crystal, space group, theory, volume per atom [Å³ per atom]
FePd2Pt, P21/m, DFT (r2SCAN), 14.5
Mg3Au4Al2, C2/m, DFT (r2SCAN), 18.0
BCuMgRh2, P4/mmm, DFT (r2SCAN), 13.0
B2La3Pd7, R-3m, DFT (r2SCAN), 17.4
AuLiPbSe2, P2/c, r²SCAN+rVV10, 24.4
DyK3Pm2S6, C2/m, r²SCAN+rVV10, 26.5
Ca3N6Pu2Sr, C2/m, DFT (r2SCAN), 15.5
HfRu3Sc2, P4/mmm, DFT (r2SCAN), 16.5